DFT results

- Ag2Cs3KSb2 (Pm, no. 6): r2SCAN+rVV10 hole mass (at 3° from a) 1.9 m_e, hole mass (at 3° from the normal to the ab plane) 3.0 m_e, hole mass (along b) 4.7 m_e
- Tl2MgNpSe4 (P2/m): r2SCAN+rVV10 hole mass (at 12° from the normal to the ab plane) 0.27 m_e, hole mass (at 12° from a) 1.4 m_e, hole mass (along b) 2.1 m_e